We ran revTPSS on TiWN (titanium tungsten nitride) (Cm) and found that its density of states within about 0.4 eV of the Fermi level is 0.393 states/eV per atom.

We ran r2SCAN+D3(BJ) on the In₃P₂Sb(100) surface (I-4m2) (4.4 Å film) and found that its electron affinity is 3.64 eV.

When the intermetallic ScAg₂Al(110) surface (Fm-3m) (9.2 Å film) is calculated with WC, the density of states within about 0.2 eV of the Fermi level is 0.553 states/eV per atom.

When neutral Va_O (site 5 of 6) in Ba₂SrTi₃O₉ (barium strontium titanium oxide) (P4mm) (30-atom cell, from the pure elements) is calculated with MACE-MPA-0 (machine-learned potential), the formation energy is 5.21 eV.

When the (010) surface plane of InGaAlSb₃ (indium gallium aluminum antimonide) (Cm) (13.3 Å film) is calculated with DFT (PBEsol), the mean distance to the nearest neighbour is 2.675 Å, the distance between the film's outermost nuclei is 11.70 Å and the shortest distance between two atoms is 2.634 Å.

We ran DFT (r2SCAN) on NbW₂S₆ (niobium tungsten sulfide) (Cm) (remark: doubtful: it includes the strain energy of another functional's geometry) and found that its formation energy is -1.02 eV/atom.

We ran DFT (PBE) on Sr₂ZrSnO₆ (strontium zirconium tin oxide) (Fm-3m) and found that its formation energy is -2.72 eV/atom.

When the (100) surface plane of barium monosilicide (BaSi) (Cmcm) (7.4 Å film) is calculated with optB88-vdW (remark: doubtful: it includes the strain energy of another functional's geometry), the surface energy is 1.08 J/m2.

When the B2 nickel monoaluminide(110) surface (12.1 Å film) is calculated with DFT (PBE) (remark: doubtful: it includes the strain energy of another functional's geometry), the surface energy is 1.53 J/m2.

When the orthorhombic zinc(II) chloride(010) surface (15.6 Å film) is calculated with DFT (PBEsol), the surface energy is 0.27 J/m2.

When neutral Ge_Te (site 1 of 4) in ordered Sn₀.₂Ge₀.₈S₀.₂Te₀.₈ (Cm) (30-atom cell) is calculated with DFT (PBEsol), the computed gap between filled and empty levels is 0.000 eV.

When neutral Va_P in sodium hexafluorophosphate (NaPF₆) (R-3) (32-atom cell) is calculated with rVV10, the net spin moment of the cell is 5 μB and the largest spin moment on one atom is 0.740 μB.

We ran DFT (PBEsol) on an atomically thin sheet of HfSn₂S₆ (hafnium tin sulfide) and found that its electron affinity is 5.84 eV.

When neutral Va_Al (11-fold site) in δ-Al₃Ni₂ (P-3m1) (30-atom cell) is calculated with SCAN, the density of states within about 0.4 eV of the Fermi level is 0.357 states/eV per atom.

We ran DFT (PBEsol) on the Pb₆S₅Se(010) surface (C2/m) (18.9 Å film) and found that its mean distance to the nearest neighbour is 2.835 Å, its distance between the film's outermost nuclei is 16.68 Å and its shortest distance between two atoms is 2.753 Å.

We ran DFT (PBEsol) on ScGa₂Al₃N₆ (scandium gallium aluminum nitride) (Cm) and found that its hole mass (harmonic mean over directions) is 2.917 m_e, its shear modulus (Hill average) is 85.82 GPa, its Young's modulus (Hill average) is 222.8 GPa, its highest zone-centre vibration of the computed cell is 691.0 cm⁻¹, its energy of mixing from GaAlN2 and ScAlN2 in the R3m structure is 13.38 meV/atom and its Poisson's ratio (Hill average) is 0.298.